We ran PBEsol ΔSCF on r2SCAN+rVV10 geometries on a surface Hf atom (bonded to 5 O, and to O of the adsorbate; 0.8 Å below the adsorbate-free surface's top heavy atom) beside intact adsorbed H2O on bare monoclinic HfO2(001) (coverage 0.95 per nm²) (remark: its lab check passed, but had no case like this; the surface is metastable, as it has a lower form; at best metastable, as a reacted form is lower; less sure for a transition metal in a compound) and found that its core-level Hf 4f7/2 binding-energy shift (relative to the substrate's own line) is 0.15 eV.